DFT results

- ordered ZrS₀.₅Te₁.₂₅Se₀.₂₅ (P1): rVV10 (remark: doubtful: it relaxed to a cell whose proportions differ from the given one's by over 8%) formation enthalpy -1.1 eV atom⁻¹
- ZrWCoSi2 (I-4m2): PBEsol formation enthalpy -0.4 eV atom⁻¹
- Y₂GeS (R3̄m): HSE06 formation enthalpy -1.7 eV atom⁻¹
- zinc-blende GaAs (F-43m): HSE06 (remark: doubtful: it includes the strain energy of another functional's geometry) formation enthalpy -0.5 eV atom⁻¹ [experiment: formation enthalpy = -71 kJ/mol (298 K)]
- ordered Mg₀.₅Cd₀.₂₅Zn₀.₂₅O (Pmmm): HSE06 (remark: doubtful: it includes the strain energy of another functional's geometry) formation enthalpy -1.9 eV atom⁻¹
- Pt₂CuGa (Fm3̄m): HSE06 formation enthalpy -0.6 eV atom⁻¹
- ZrCuSn (P6̄m2): PBEsol formation enthalpy -0.4 eV atom⁻¹
- Al₂NP (P4̄m2): PBEsol+D4 formation enthalpy -0.8 eV atom⁻¹
- Cs₂LaBiS₄ (P2/m): r2SCAN formation enthalpy -1.6 eV atom⁻¹
- CaAuLi (Imm2): PBEsol formation enthalpy -0.5 eV atom⁻¹
- ordered InSb₀.₂₅As₀.₇₅ (Pm3̄m): PBEsol formation enthalpy 0.0 eV atom⁻¹
- Y₂AuCu₃ (P4mm): HSE06 (remark: doubtful: it includes the strain energy of another functional's geometry) formation enthalpy -0.4 eV atom⁻¹